Ga2AsN (P-4m2) / PBE0 (remark: doubtful: the k-mesh, or the interpolation on it, may be too coarse) / computed band gap: 0.5 eV
ordered Ge0.125Si0.875 (P-4m2) / HSE06@PBE / computed band gap: 1.1 eV